Simulation summary

## La-Co compound LaCo₂ (space group P6/mmm)
r2SCAN results
maximum local magnetic moment: 1.71 μ_B
magnetization: 0.00 T
abs(P(E_F)): 0.0 %
E(lowest non-FM order) − E(FM): -58 meV per magnetic atom

## CsB3O5 (space group Cc)
DD-r2SCANH with spin-orbit coupling results
E_g^dir − E_g (DD-r2SCANH): 0.19 eV